Relaxed structures from a DFT study of these cases:
- Ge on Ga's site with added H near the interface of Al2O3 on cation-terminated In0.5Ga0.5As(001)
- Ge on Ga's site near the interface of Al2O3 on cation-terminated In0.5Ga0.5As(001)

They can include metastable forms and reference structures, such as a clean host or a free molecule. Learned potentials proposed many of the starting structures, and made any amorphous part.

A periodic cell (Al58As48Ga27GeH2In28O98, charge -1), relaxed in r2SCAN:
262
Lattice="11.849 0 0 0 11.7451 0 0.4268 0.5867 31.418" pbc="T T T"
In 6.541 5.619 0.022
In 0.472 0.104 0.066
Ga 9.108 3.128 0.102
O 7.881 10.582 0.134
Ga 2.679 3.297 0.245
In 11.437 6.594 0.275
In 6.136 0.053 0.455
Ga 2.92 9.164 0.861
Ga 8.98 9.261 0.853
As 4.396 4.729 1.503
As 7.654 1.805 1.645
As 10.268 4.701 1.663
As 7.542 7.456 1.749
As 1.691 1.658 1.827
As 1.558 7.459 1.819
As 10.56 10.761 1.876
As 4.433 10.622 2.01
In 0.057 3.204 3.128
In 5.929 3.258 3.077
Ga 9.025 0.351 3.201
Ga 3.113 6.068 3.174
Ga 8.893 6.063 3.249
In 6.009 8.953 3.29
In 0.093 9.099 3.317
Ga 3.013 0.337 3.401
As 1.703 4.627 4.619
As 7.65 10.538 4.608
As 4.47 1.789 4.716
As 10.306 1.812 4.689
As 7.524 4.616 4.687
As 4.337 7.572 4.713
As 10.31 7.557 4.673
As 1.692 10.532 4.791
In 6.048 0.23 6.132
In 0.107 6.104 6.117
Ga 8.966 9.07 6.121
In 11.88 0.293 6.155
Ga 3.041 3.21 6.154
Ga 8.923 3.195 6.167
In 5.975 6.124 6.167
Ga 3.037 9.058 6.22
As 7.593 1.714 7.646
As 1.652 1.751 7.599
As 10.334 4.636 7.579
As 4.388 4.658 7.639
As 1.659 7.583 7.637
As 7.584 7.629 7.584
As 4.432 10.533 7.616
As 10.313 10.526 7.616
Ga 3.024 0.265 9.035
Ga 8.974 6.131 8.999
Ga 8.961 0.242 9.107
In 5.987 3.191 9.121
In 11.898 3.181 9.111
Ga 3.028 6.121 9.098
In 6.005 9.069 9.113
In 11.899 9.052 9.105
As 4.346 1.72 10.527
As 7.611 4.721 10.507
As 10.328 7.51 10.52
As 1.667 10.548 10.515
As 10.321 1.697 10.595
As 1.635 4.687 10.556
As 4.414 7.564 10.558
As 7.608 10.521 10.582
In 5.993 0.303 11.989
Ga 2.997 3.211 11.989
Ga 8.935 3.244 11.986
Ga 2.998 9.035 11.956
Ga 8.985 8.972 11.976
In 6.036 6.132 12.072
In 11.917 6.122 12.1
In 11.926 11.945 12.073
As 7.488 1.89 13.409
As 10.348 10.352 13.439
As 4.385 10.498 13.359
As 1.62 1.805 13.488
As 4.377 4.658 13.461
As 1.672 7.63 13.53
As 10.343 4.604 13.565
As 7.646 7.586 13.568
Ga 3.052 12.011 14.747
Ge 9.091 0.417 14.809
Ga 3.07 6.146 14.905
In 6.031 9.191 14.908
In 5.915 3.222 14.987
In 11.819 8.947 15.049
Ga 9.004 6.061 15.058
In 11.922 3.195 15.17
As 1.575 10.703 16.207
As 4.499 1.466 16.322
As 7.535 10.847 16.291
As 4.511 7.599 16.366
As 7.619 4.545 16.515
As 1.805 4.724 16.478
As 10.418 1.622 16.695
As 10.375 7.433 16.686
Ga 2.901 9.079 17.398
Ga 8.783 9.151 17.494
Ga 3.11 2.929 17.628
In 6.427 6.478 17.777
In 0.504 0.495 18.096
Ga 8.886 2.93 18.079
O 1.554 8 18.161
In 6.113 0.423 18.275
In 0.509 6.188 18.284
O 7.392 8.201 18.375
O 1.709 2.137 18.631
O 7.883 1.537 18.945
O 4.388 3.346 18.946
H 9.495 3.908 19.127
O 2.813 10.052 19.09
O 8.775 10.184 19.141
O 3.416 6.033 19.517
O 4.366 0.716 19.613
Al 1.372 8.989 19.588
O 5.737 10.245 19.696
O 0.776 4.645 19.774
Al 4.633 4.856 19.782
O 6.117 5.857 19.788
Al 7.241 9.317 19.754
O 11.511 9.331 19.814
O 11.741 11.738 20.033
Al 1.204 2.98 20.084
Al 10.234 10.658 20.136
Al 4.063 10.8 20.14
O 11.846 6.983 20.491
Al 4.418 2.264 20.575
Al 8.06 1.488 20.755
O 11.514 2.513 20.82
O 6.317 2.213 20.918
O 2.312 8.34 20.949
Al 3.151 6.834 20.994
O 9.626 0.512 21.124
O 2.65 2.952 21.106
O 7.252 8.227 21.194
Al 0.517 5.534 21.254
Al 11.047 8.358 21.337
O 4.81 4.048 21.376
Al 6.251 6.732 21.355
O 9.646 9.576 21.44
O 8.611 3.107 21.524
Al 11.476 0.86 21.652
O 3.234 10.638 21.809
Al 10.345 3.298 21.939
Al 6.755 3.704 21.915
O 7.393 11.935 21.926
O 2.183 5.684 22.005
O 4.604 6.951 21.989
O 4.349 1.225 22.182
O 11.014 4.921 22.234
O 1.299 0.942 22.404
Al 3.126 4.098 22.438
O 6.98 5.456 22.359
O 9.937 7.406 22.472
Al 8.539 8.573 22.497
O 0.381 9.075 22.519
Al 2.2 9.267 22.469
Al 6.032 1.107 22.603
Al 9.026 11.5 22.808
Al 2.924 12.128 22.82
O 10.904 11.467 23.065
O 11.06 2.333 23.252
O 6.562 2.715 23.37
Al 10.328 6.038 23.482
O 1.656 3.761 23.613
O 2.923 8.111 23.636
O 4.21 4.764 23.701
O 8.586 9.977 23.681
Al 1.094 2.075 23.802
Al 3.852 6.572 23.795
O 7.644 7.698 23.833
Al 11.848 10.234 23.824
O 8.874 1.178 23.954
Al 7.328 5.996 24.042
O 1.828 10.338 24.082
O 9.001 5.184 24.24
O 6.208 0.47 24.375
O 2.845 1.296 24.368
O 11.797 6.37 24.44
Al 7.369 1.786 24.605
Al 1.228 5.117 24.731
O 5.317 6.816 24.742
Al 10.359 1.673 24.891
Al 8.209 8.944 25.099
Al 2.438 8.985 25.101
O 12.137 1.461 25.241
Al 5.086 4.666 25.245
O 11.058 9.552 25.239
O 6.848 4.799 25.252
O 2.674 5.948 25.258
O 6.386 9.547 25.394
O 9.507 7.566 25.559
Al 8.579 4.141 25.709
Al 11.44 7.77 25.707
O 10.275 3.354 25.781
Al 6.113 11.229 25.847
Al 3.737 1.469 25.888
Al 5.429 8.162 25.9
O 4.672 3.034 25.966
O 7.863 2.524 26.075
O 1.281 8.312 26.218
O 3.762 8.762 26.224
O 9.788 0.495 26.272
O 1.074 4.306 26.311
O 4.609 11.803 26.541
O 8.623 9.7 26.697
Al 10.319 10.503 26.698
Al 0.781 1.045 26.846
O 4.573 5.362 26.911
Al 2.66 5.107 27.022
O 2.435 1.491 27.128
Al 11.457 3.659 27.088
Al 9.412 6.646 27.057
O 11.176 6.561 27.052
O 6.604 7.472 27.085
O 12.135 11.17 27.062
O 6.983 12.048 27.201
O 8.764 5.035 27.257
Al 8.496 1.27 27.364
Al 2.632 8.094 27.601
Al 4.898 3.661 27.736
O 11.584 2.064 27.87
O 1.953 6.449 27.988
Al 7.657 8.834 28.033
Al 5.635 6.33 28.132
O 3.145 3.811 28.211
O 10.85 9.446 28.21
O 4.197 7.557 28.411
O 6.08 9.707 28.44
Al 5.447 12.098 28.351
O 4.951 2.087 28.465
O 8.845 2.656 28.538
O 6.308 4.608 28.475
Al 12.142 6.198 28.45
O 8.891 7.458 28.466
Al 0.39 10.411 28.621
Al 8.053 4.21 28.721
O 11.778 4.488 28.686
O 1.988 9.521 28.689
Al 3.117 1.954 28.765
O 9.26 12.04 28.819
O 3.744 11.899 29.147
Al 10.578 1.411 29.225
Al 5.22 8.562 29.435
Al 10.015 8.468 29.46
O 8.461 9.497 29.517
O 6.214 7.111 29.747
O 11.461 7.18 29.677
O 11.769 11.767 29.717
Al 3.05 10.472 29.765
Al 8.097 11.153 29.791
O 6.543 12.022 29.827
O 1.743 2.123 29.911
Al 0.66 3.526 30.022
O 8.353 4.744 30.431
O 10.913 2.669 30.57
O 4.202 9.377 30.587
H 4.134 3.217 30.689
O 1.511 4.643 31.064
O 10.464 8.795 31.182
O 2.152 10.773 31.243

A periodic cell (Al58As48Ga27GeH2In28O98, net moment 1 μB), relaxed in r2SCAN:
262
Lattice="11.849 0 0 0 11.7451 0 0.4268 0.5867 31.418" pbc="T T T"
In 6.542 5.633 0.017
In 0.48 0.113 0.062
Ga 9.109 3.137 0.096
O 7.892 10.597 0.131
Ga 2.679 3.31 0.239
In 11.443 6.608 0.271
In 6.146 0.065 0.454
Ga 2.928 9.173 0.859
Ga 8.99 9.278 0.85
As 4.402 4.743 1.508
As 7.664 1.815 1.652
As 10.274 4.713 1.658
As 7.551 7.47 1.746
As 1.7 1.669 1.826
As 1.565 7.47 1.824
As 10.568 10.779 1.881
As 4.442 10.633 2.007
In 0.069 3.222 3.118
In 5.942 3.273 3.073
Ga 9.039 0.369 3.212
Ga 3.124 6.084 3.18
Ga 8.903 6.077 3.242
In 6.02 8.966 3.283
In 0.103 9.116 3.315
Ga 3.026 0.352 3.396
As 1.713 4.639 4.626
As 7.66 10.547 4.615
As 4.483 1.803 4.716
As 10.326 1.838 4.702
As 7.539 4.632 4.69
As 4.353 7.592 4.723
As 10.319 7.574 4.673
As 1.706 10.549 4.792
In 6.06 0.247 6.127
In 0.119 6.125 6.112
Ga 8.979 9.081 6.123
In 11.904 0.313 6.156
Ga 3.059 3.223 6.153
Ga 8.942 3.225 6.174
In 5.994 6.141 6.165
Ga 3.05 9.079 6.223
As 7.612 1.73 7.642
As 1.683 1.762 7.615
As 4.404 4.676 7.64
As 10.347 4.676 7.601
As 1.673 7.6 7.64
As 7.603 7.638 7.603
As 10.328 10.547 7.611
As 4.446 10.556 7.628
Ga 8.988 6.16 9.038
Ga 3.051 0.281 9.059
Ga 8.98 0.26 9.096
In 6.011 3.209 9.103
In 11.925 3.209 9.101
Ga 3.046 6.139 9.092
In 6.014 9.081 9.112
In 11.912 9.076 9.091
As 4.394 1.744 10.547
As 7.628 4.716 10.53
As 1.675 10.561 10.525
As 10.344 1.72 10.581
As 1.66 4.707 10.56
As 4.425 7.578 10.565
As 10.342 7.572 10.556
As 7.622 10.542 10.577
In 6.028 0.307 12.005
Ga 3.03 3.235 11.986
Ga 8.987 3.252 11.991
Ga 3.008 9.047 11.955
Ga 8.969 9.023 12.005
In 11.953 0.253 12.059
In 6.051 6.146 12.067
In 11.939 6.147 12.089
As 4.396 10.509 13.354
As 1.659 1.826 13.481
As 7.568 1.869 13.455
As 4.408 4.666 13.474
As 1.678 7.651 13.54
As 10.361 10.432 13.471
As 10.361 4.639 13.555
As 7.659 7.591 13.573
Ga 3.075 0.277 14.743
Ge 9.027 0.337 14.853
Ga 3.065 6.14 14.914
In 6.007 9.158 14.888
In 5.94 3.222 15.014
In 11.942 3.217 15.117
Ga 9.02 6.072 15.065
In 11.826 8.966 15.074
As 1.606 10.709 16.201
As 4.5 1.474 16.333
As 7.49 10.805 16.302
As 4.509 7.586 16.375
As 7.636 4.555 16.526
As 1.788 4.726 16.483
As 10.401 1.589 16.565
As 10.383 7.438 16.693
Ga 2.91 9.075 17.407
Ga 8.785 9.138 17.502
Ga 3.088 2.929 17.629
In 6.426 6.474 17.792
Ga 8.873 2.863 18.019
In 0.49 0.473 18.064
O 1.543 8.015 18.149
In 6.084 0.434 18.299
In 0.517 6.196 18.306
O 7.382 8.206 18.374
O 1.651 2.144 18.597
O 7.867 1.519 18.929
O 4.363 3.35 18.939
H 9.635 3.76 19.032
O 2.816 10.05 19.087
O 8.768 10.193 19.122
O 3.394 6.038 19.509
O 4.334 0.725 19.607
Al 1.368 8.994 19.587
O 5.74 10.278 19.673
O 0.758 4.644 19.771
Al 4.609 4.858 19.782
O 6.097 5.855 19.787
Al 7.237 9.328 19.756
O 11.513 9.348 19.817
O 11.706 11.768 19.989
Al 1.181 2.976 20.078
Al 10.22 10.665 20.131
Al 4.052 10.808 20.145
O 11.832 6.983 20.473
Al 4.399 2.268 20.581
Al 8.045 1.492 20.75
O 11.495 2.519 20.817
O 6.303 2.217 20.898
O 2.301 8.339 20.944
Al 3.134 6.832 20.994
O 9.609 0.511 21.114
O 2.632 2.95 21.092
O 7.23 8.234 21.187
Al 0.497 5.535 21.255
Al 11.036 8.36 21.332
O 4.789 4.045 21.371
Al 6.235 6.735 21.358
O 9.625 9.566 21.414
O 8.598 3.115 21.501
Al 11.459 0.868 21.647
O 3.225 10.635 21.802
Al 10.328 3.304 21.941
Al 6.741 3.706 21.908
O 7.377 11.938 21.916
O 2.163 5.681 21.996
O 4.588 6.947 21.983
O 4.337 1.218 22.177
O 10.994 4.927 22.232
O 1.286 0.942 22.392
Al 3.105 4.097 22.437
O 6.962 5.457 22.355
O 9.929 7.408 22.463
Al 8.528 8.572 22.491
O 0.371 9.073 22.513
Al 2.19 9.264 22.467
Al 6.018 1.102 22.608
Al 9.012 11.506 22.806
Al 2.908 12.12 22.823
O 10.894 11.459 23.039
O 11.045 2.328 23.244
O 6.552 2.711 23.358
Al 10.31 6.047 23.488
O 1.64 3.761 23.606
O 2.914 8.111 23.631
O 4.196 4.761 23.697
O 8.581 9.979 23.669
Al 1.082 2.073 23.797
Al 3.841 6.571 23.802
O 7.638 7.701 23.824
Al 11.839 10.236 23.817
O 8.865 1.182 23.946
Al 7.3 6.003 24.044
O 1.823 10.344 24.069
O 8.982 5.188 24.236
O 6.2 0.47 24.373
O 2.832 1.298 24.362
O 11.788 6.373 24.435
Al 7.359 1.789 24.602
Al 1.216 5.12 24.728
O 5.32 6.821 24.727
Al 10.345 1.682 24.894
Al 8.204 8.948 25.093
Al 2.433 8.99 25.096
O 12.124 1.459 25.234
Al 5.073 4.649 25.241
O 6.832 4.792 25.247
O 11.05 9.559 25.233
O 2.664 5.952 25.25
O 6.383 9.55 25.387
O 9.502 7.569 25.55
Al 8.568 4.147 25.706
Al 11.434 7.776 25.704
O 10.268 3.362 25.777
Al 6.107 11.23 25.849
Al 3.726 1.464 25.886
Al 5.426 8.165 25.892
O 4.663 3.025 25.964
O 7.859 2.527 26.069
O 1.275 8.319 26.212
O 3.758 8.761 26.216
O 9.777 0.501 26.267
O 1.067 4.308 26.307
O 4.601 11.801 26.538
O 8.618 9.704 26.692
Al 10.313 10.509 26.696
Al 0.771 1.05 26.841
O 4.565 5.36 26.9
Al 2.652 5.108 27.019
O 11.169 6.567 27.048
O 2.425 1.492 27.125
Al 11.449 3.667 27.087
Al 9.405 6.653 27.053
O 6.599 7.475 27.078
O 12.126 11.175 27.059
O 6.976 12.053 27.201
O 8.753 5.042 27.253
Al 8.488 1.277 27.365
Al 2.628 8.097 27.596
Al 4.89 3.662 27.736
O 11.577 2.07 27.867
O 1.947 6.454 27.982
Al 7.653 8.839 28.03
Al 5.628 6.333 28.125
O 3.136 3.812 28.208
O 10.844 9.451 28.207
Al 12.136 6.206 28.447
O 4.192 7.559 28.406
O 6.075 9.712 28.434
Al 5.442 12.099 28.352
O 4.944 2.089 28.466
O 8.83 2.663 28.537
O 6.298 4.614 28.473
O 8.886 7.465 28.463
Al 12.235 10.414 28.617
Al 8.042 4.218 28.719
O 11.774 4.495 28.685
O 1.983 9.524 28.687
Al 3.111 1.954 28.76
O 9.26 12.047 28.815
O 3.737 11.901 29.146
Al 10.582 1.411 29.225
Al 5.215 8.566 29.429
Al 10.011 8.475 29.458
O 8.455 9.502 29.517
O 6.211 7.116 29.742
O 11.456 7.185 29.676
O 11.771 11.771 29.716
Al 3.045 10.473 29.763
Al 8.098 11.16 29.789
O 6.541 12.025 29.829
O 1.743 2.131 29.914
Al 0.658 3.535 30.019
O 8.348 4.752 30.431
O 10.911 2.676 30.567
O 4.2 9.38 30.585
H 4.144 3.245 30.687
O 1.508 4.652 31.065
O 10.471 8.811 31.179
O 2.154 10.778 31.246

A periodic cell (Al58As48Ga27GeH2In28O98, charge +1), relaxed in r2SCAN:
262
Lattice="11.849 0 0 0 11.7451 0 0.4268 0.5867 31.418" pbc="T T T"
In 6.541 5.631 0.014
In 0.477 0.115 0.053
Ga 9.112 3.139 0.099
O 7.899 10.601 0.129
Ga 2.674 3.314 0.234
In 11.448 6.61 0.269
In 6.153 0.066 0.453
Ga 8.995 9.281 0.849
Ga 2.929 9.173 0.857
As 4.402 4.744 1.516
As 7.67 1.814 1.661
As 10.279 4.717 1.662
As 7.556 7.471 1.744
As 1.703 1.668 1.823
As 1.569 7.47 1.831
As 10.57 10.785 1.887
As 4.446 10.633 2.006
In 0.077 3.225 3.113
In 5.948 3.274 3.073
Ga 9.046 0.372 3.225
Ga 3.131 6.088 3.187
Ga 8.907 6.079 3.24
In 6.024 8.966 3.278
In 0.107 9.121 3.313
Ga 3.032 0.354 3.39
As 1.717 4.639 4.636
As 7.662 10.542 4.627
As 4.488 1.804 4.718
As 10.339 1.848 4.715
As 7.548 4.633 4.694
As 4.362 7.599 4.735
As 10.322 7.578 4.676
As 1.713 10.552 4.793
In 6.063 0.249 6.126
In 0.124 6.133 6.11
Ga 8.985 9.076 6.129
In 11.919 0.319 6.156
Ga 3.069 3.223 6.154
Ga 8.952 3.237 6.18
In 6.005 6.141 6.165
Ga 3.055 9.087 6.225
As 7.621 1.731 7.64
As 1.704 1.759 7.632
As 4.413 4.68 7.645
As 10.353 4.698 7.622
As 1.68 7.603 7.646
As 7.613 7.627 7.624
As 4.447 10.565 7.642
As 10.335 10.553 7.609
Ga 3.066 0.285 9.087
Ga 8.989 0.264 9.085
In 6.025 3.212 9.092
In 11.945 3.223 9.091
Ga 3.054 6.142 9.09
Ga 8.995 6.166 9.078
In 6.012 9.076 9.107
In 11.917 9.085 9.081
As 1.67 10.557 10.544
As 10.361 1.728 10.566
As 4.428 1.756 10.572
As 1.678 4.712 10.569
As 7.636 4.691 10.56
As 4.426 7.577 10.575
As 10.352 7.609 10.588
As 7.627 10.543 10.565
In 6.048 0.286 12.012
Ga 3.055 3.248 11.991
Ga 9.036 3.243 12.002
Ga 3.009 9.046 11.961
Ga 8.943 9.046 12.021
In 11.971 0.295 12.052
In 6.057 6.145 12.065
In 11.953 6.158 12.082
As 4.4 10.508 13.356
As 1.687 1.837 13.483
As 7.641 1.815 13.496
As 4.436 4.661 13.497
As 10.339 10.502 13.492
As 10.373 4.658 13.553
As 7.666 7.584 13.576
As 1.671 7.663 13.556
Ga 3.093 0.282 14.741
Ge 9.006 0.294 14.887
Ga 3.067 6.137 14.932
In 6.001 9.137 14.87
In 5.974 3.21 15.051
In 11.958 3.234 15.084
Ga 9.035 6.08 15.072
In 11.82 8.991 15.101
As 1.629 10.715 16.198
As 4.503 1.471 16.347
As 7.482 10.782 16.296
As 4.514 7.584 16.383
As 10.385 1.575 16.485
As 7.659 4.564 16.544
As 1.78 4.724 16.49
As 10.393 7.437 16.702
Ga 2.919 9.074 17.415
Ga 8.799 9.131 17.508
Ga 3.076 2.927 17.635
In 6.428 6.474 17.805
In 0.488 0.451 18.05
Ga 8.868 2.825 17.992
O 1.537 8.029 18.141
In 6.069 0.457 18.323
In 0.542 6.2 18.331
O 7.374 8.221 18.363
O 1.611 2.147 18.573
O 7.861 1.508 18.922
O 4.351 3.354 18.933
H 9.74 3.655 18.968
O 2.821 10.052 19.083
O 8.768 10.204 19.106
O 3.373 6.039 19.504
O 4.311 0.735 19.601
Al 1.368 9.001 19.589
O 5.75 10.312 19.644
O 0.745 4.64 19.772
Al 4.591 4.86 19.783
O 6.081 5.859 19.785
Al 7.24 9.34 19.754
O 11.518 9.361 19.819
O 11.682 11.791 19.961
Al 1.165 2.97 20.076
Al 10.213 10.672 20.131
Al 4.048 10.818 20.147
O 11.829 6.982 20.462
Al 4.388 2.271 20.59
Al 8.038 1.493 20.754
O 11.481 2.524 20.816
O 6.295 2.219 20.884
O 2.297 8.339 20.939
Al 3.122 6.828 20.998
O 9.598 0.509 21.112
O 2.622 2.948 21.082
O 7.215 8.24 21.177
Al 0.483 5.533 21.259
Al 11.031 8.361 21.329
O 4.776 4.042 21.367
Al 6.226 6.737 21.361
O 9.611 9.555 21.393
O 8.591 3.118 21.487
Al 11.446 0.878 21.656
O 3.224 10.631 21.794
Al 10.317 3.308 21.946
Al 6.731 3.705 21.906
O 7.366 11.937 21.911
O 2.15 5.677 21.991
O 4.578 6.943 21.979
O 4.329 1.21 22.173
O 10.981 4.93 22.235
O 1.281 0.939 22.386
Al 3.091 4.095 22.439
O 6.952 5.455 22.351
O 9.926 7.409 22.457
Al 8.522 8.569 22.486
O 0.368 9.071 22.508
Al 2.186 9.26 22.466
Al 6.008 1.093 22.616
Al 9.003 11.508 22.81
Al 2.899 12.11 22.828
O 10.886 11.45 23.024
O 11.037 2.316 23.235
O 6.546 2.704 23.35
Al 10.298 6.054 23.496
O 1.63 3.759 23.602
O 2.91 8.109 23.628
O 4.189 4.757 23.694
O 8.578 9.976 23.66
Al 1.081 2.068 23.798
Al 3.836 6.568 23.811
O 7.634 7.698 23.814
Al 11.834 10.235 23.813
O 8.857 1.185 23.943
Al 7.282 6.004 24.046
O 1.825 10.347 24.057
O 8.969 5.187 24.232
O 6.196 0.467 24.374
O 2.825 1.297 24.36
O 11.784 6.374 24.432
Al 7.351 1.789 24.606
Al 1.21 5.119 24.729
O 5.324 6.82 24.719
Al 10.338 1.682 24.897
Al 8.202 8.945 25.089
Al 2.433 8.992 25.094
O 12.117 1.454 25.23
Al 5.067 4.633 25.239
O 6.824 4.782 25.242
O 2.661 5.95 25.247
O 11.048 9.559 25.229
O 6.383 9.547 25.383
O 9.5 7.563 25.54
Al 8.563 4.147 25.703
Al 11.434 7.777 25.703
O 10.266 3.363 25.77
Al 3.719 1.456 25.888
Al 5.426 8.163 25.891
Al 6.102 11.225 25.851
O 4.659 3.015 25.963
O 7.856 2.526 26.072
O 1.274 8.322 26.207
O 3.759 8.758 26.21
O 9.771 0.499 26.262
O 1.064 4.307 26.305
O 4.594 11.794 26.537
O 8.617 9.699 26.688
Al 10.31 10.508 26.696
Al 0.763 1.049 26.841
O 4.562 5.354 26.896
Al 2.649 5.106 27.021
O 11.167 6.569 27.046
Al 9.402 6.652 27.049
O 2.418 1.488 27.124
Al 11.444 3.669 27.085
O 6.6 7.47 27.075
O 12.118 11.175 27.058
O 6.969 12.051 27.2
O 8.753 5.039 27.251
Al 8.484 1.271 27.363
Al 2.626 8.097 27.594
Al 4.888 3.658 27.736
O 11.572 2.072 27.865
O 1.944 6.454 27.978
Al 7.652 8.835 28.03
Al 5.628 6.328 28.121
O 3.134 3.809 28.207
O 10.841 9.45 28.207
Al 12.133 6.207 28.445
O 4.192 7.557 28.4
O 6.074 9.709 28.432
Al 5.438 12.095 28.355
O 4.94 2.085 28.466
O 8.842 2.659 28.539
O 6.299 4.608 28.47
O 8.886 7.462 28.46
Al 12.229 10.416 28.618
Al 8.045 4.214 28.718
O 11.772 4.496 28.682
O 1.979 9.524 28.685
Al 3.107 1.951 28.758
O 9.256 12.04 28.808
O 3.733 11.898 29.147
Al 10.565 1.422 29.22
Al 5.213 8.563 29.427
Al 10.01 8.472 29.458
O 8.452 9.495 29.52
O 6.207 7.111 29.74
O 11.453 7.183 29.678
O 11.764 11.777 29.714
Al 3.041 10.47 29.762
Al 8.097 11.155 29.787
O 6.54 12.022 29.831
O 1.744 2.135 29.918
Al 0.655 3.538 30.018
O 8.346 4.746 30.434
O 10.909 2.68 30.569
O 4.196 9.376 30.584
H 4.152 3.266 30.686
O 1.502 4.655 31.068
O 10.475 8.814 31.18
O 2.151 10.776 31.248
